Compound  Symmetry  Case  Theory  Result
ZrBrCl  -  neutral Cl vacancy in a sheet, 36-atom cell  HSE06  theoretical largest spacing between adjacent energy levels near the Fermi level 0.760 eV; theoretical energy gap between occupied and unoccupied states 0.760 eV; total spin magnetic moment of the cell 1 Bohr magnetons; largest atomic spin magnetic moment 0.344 Bohr magnetons
KPO2F2  Pnma, No. 62  -  HSE06  theoretical largest spacing between adjacent energy levels near the Fermi level 7.195 eV; theoretical energy gap between occupied and unoccupied states 7.195 eV
CdSr2O3  Immm, No. 71  -  r2SCAN+D4  theoretical largest spacing between adjacent energy levels near the Fermi level 2.460 eV; theoretical energy gap between occupied and unoccupied states 2.460 eV
stannite HgCu2SiTe4  I-42m, No. 121  Mo dopant on a Cu site, 1 in 8  HSE06  theoretical largest spacing between adjacent energy levels near the Fermi level 0.524 eV; theoretical energy gap between occupied and unoccupied states 0.000 eV